DFT results

- cubic indium(III) oxide, complex of the In vacancy and Sn incorporated on the In sublattice, S = 1/2 center of charge -1 and roughly C1 symmetry, on one In site coordinated by 6 O at 2.18 Å on average and another by 6 O at 2.19 Å on average: DD-PBE0 on HSE06 geometries (remark: this charge is never the stable one) summed spin population Σρ(In) -0.02 electrons, summed spin population Σρ(O) 1.02 electrons, summed spin population Σρ(Sn) 0.00 electrons